First-principles data

Calculations on the GaAlSb2 (100) surface in Pmn2_1 (8.7 Å thick film) with DFT-HSE06 yield a calculated smallest direct gap of 1.904 eV.

Calculations on the ZrCuGa (010) surface in Pnma (4.1 Å thick film) with DFT-r2SCAN yield a mean distance to the nearest neighbour of 2.626 Å, a distance between the film's outermost nuclei of 2.504 Å and a shortest distance between two atoms of 2.622 Å.